Simulation summary

When Ta4IrZn3 (space group Pmmm) (on the lattice of Hf4IrZn3) is calculated with DFT-PBEsol, the average nearest-neighbor distance is 2.809 Å and the mean radius of the first coordination shell around the tantalum site is 2.977 Å. When MgAu2CoC (space group P4/mmm) (on the lattice of MgRh2CoC) is calculated with DFT-r2SCAN, the average nearest-neighbor distance is 2.118 Å and the average nearest-neighbor distance at the 2-coordinate Au site is 2.022 Å.